DFT results

- GaBP2 [Aem2, orthorhombic]: r²SCAN+rVV10 (remark: doubtful: the gap is so narrow that the bands may be inverted) conduction-band effective mass 0.54 mₑ
- TeAsI [P21/m, monoclinic], +1.2% biaxial strain in the (100) plane: HSE06+D3 conduction-band effective mass 0.27 mₑ
- CaZnCdSO6 [R3, rhombohedral]: DFT (LDA) conduction-band effective mass 0.34 mₑ
- HfSiC2 [P3m1, trigonal]: revTPSS (remark: doubtful) conduction-band effective mass 0.76 mₑ
- ZnGeF6 [P-31c, trigonal]: BEEF-vdW conduction-band effective mass 0.52 mₑ
- MgBeHg2Te4 [P3m1, trigonal]: AM05 (remark: doubtful: the gap is so narrow that the bands may be inverted) conduction-band effective mass 0.04 mₑ
- Na2FeO4 [Cmcm]: DFT-PBEsol (remark: doubtful) conduction-band effective mass 2.80 mₑ
- GeH3Cl [Cmc21, orthorhombic], -1% biaxial strain in the (001) plane: r²SCAN+D3(BJ) conduction-band effective mass 0.55 mₑ
- BaPb2Te3 [P-3m1, trigonal], -0.5% biaxial strain in the (0001) plane: AM05 conduction-band effective mass 0.18 mₑ
- ordered CdSiSb1.5P0.5 [C2, monoclinic]: DFT-PBEsol conduction-band effective mass 0.06 mₑ
- BeSiP2 [Amm2, orthorhombic]: DFT-HSE06 conduction-band effective mass 0.28 mₑ
- Mg3Ga2O6 [R3m, rhombohedral]: DFT-PBEsol conduction-band effective mass 0.28 mₑ
- ordered AlP0.2Sb0.8 [I-4, tetragonal], at 3 GPa: DFT-r2SCAN (remark: doubtful) conduction-band effective mass 0.33 mₑ
- C16H16N2Se4 [P-1, triclinic]: HSE06+D3(BJ) conduction-band effective mass 1.92 mₑ
- C2H8ClNOGe [P-1, triclinic]: DFT (LDA) conduction-band effective mass 1.11 mₑ
- LiAgAlInS4 [I-4, tetragonal], +1.5% shear strain between [001] and [100]: SG4 conduction-band effective mass 0.26 mₑ
- Cs2InSb [P21/m], -1% uniaxial strain along [010]: DFT-PBEsol (remark: doubtful: the gap is so narrow that the bands may be inverted) conduction-band effective mass 0.52 mₑ
- CsScS2 [P63/mmc], at 0.5 GPa: DFT-PBEsol conduction-band effective mass 0.52 mₑ
- Cd5OTe4 [I-4m2], at 0.5 GPa: AK13 conduction-band effective mass 0.15 mₑ
- C5H10N10S2 [P-1, triclinic]: HSE06+D3(BJ) conduction-band effective mass 2.81 mₑ
- CsBiS2 [R3m, rhombohedral]: TM conduction-band effective mass 0.24 mₑ
- cinnabar-type HgSe [P3221], +3.6% shear strain between [11-20] and [1-100]: DFT (LDA) conduction-band effective mass 1.20 mₑ [experiment: unstrained HgSe (F-43m): electron mass 0.03 m_e (density-of-states)]
- CaZrSeO6 [P312, trigonal], +1.6% biaxial strain in the (11-20) plane: DFT-HSE06 conduction-band effective mass 0.57 mₑ
- RbIBr2 [R-3m], -1.2% uniaxial strain along [0001]: MS1 conduction-band effective mass 0.98 mₑ